Computed values

aluminum nitride, N–Zr defect pair (N_i–Zr_Al), charge +1, spin 1/2, about C1 symmetry, nucleus: N with 1 N at 1.34 Å, 1 Al at 1.79 Å and 1 Zr at 2.06 Å, part of the defect and with the most spin by HSE06 => ¹⁴N principal hyperfine coupling constant (smallest in magnitude) -7.12 MHz, ¹⁴N A-tensor eigenvalue of intermediate magnitude -9.06 MHz, principal ¹⁴N hyperfine coupling constant of largest magnitude 82.3 MHz, part of the ¹⁴N hyperfine constant a_iso due to core-electron spin polarization -30.1 MHz
beta-silicon nitride, P–Ge defect pair (P_Si–Ge_Si), charge 0, spin 1/2, about C1 symmetry, nucleus: N with 2 Si at 1.70 to 1.71 Å and 1 Ge at 1.86 Å, 1.86 Å from the atom with the most spin by HSE06 (remark: this charge is never the stable one) => ¹⁴N principal hyperfine coupling constant (smallest in magnitude) 13.8 MHz, ¹⁴N A-tensor eigenvalue of intermediate magnitude 14.0 MHz, principal ¹⁴N hyperfine coupling constant of largest magnitude 18.1 MHz, part of the ¹⁴N hyperfine constant a_iso due to core-electron spin polarization -0.84 MHz
gallium nitride, Sn–Fe defect pair (Sn_Ga–Fe_Ga), charge +1, spin 5/2, about Cs symmetry, nucleus: N with 3 Ga at 1.95 Å and 1 Fe at 1.96 Å, 1.96 Å from the atom with the most spin, mean of 2 alike by HSE06 => ¹⁴N principal hyperfine coupling constant (smallest in magnitude) 3.65 MHz, ¹⁴N A-tensor eigenvalue of intermediate magnitude 3.86 MHz, principal ¹⁴N hyperfine coupling constant of largest magnitude 6.70 MHz, part of the ¹⁴N hyperfine constant a_iso due to core-electron spin polarization -1.57 MHz
h-BN in P63/mmc, B on N's site, at the measured lattice, charge -1, spin 1/2, about C3v symmetry, nucleus: N with 3 B at 1.42 to 1.46 Å, 2.61 Å from the atom with the most spin, mean of 6 alike by HSE06 => ¹⁴N principal hyperfine coupling constant (smallest in magnitude) 0.56 MHz, ¹⁴N A-tensor eigenvalue of intermediate magnitude -0.75 MHz, principal ¹⁴N hyperfine coupling constant of largest magnitude -1.22 MHz, part of the ¹⁴N hyperfine constant a_iso due to core-electron spin polarization -0.46 MHz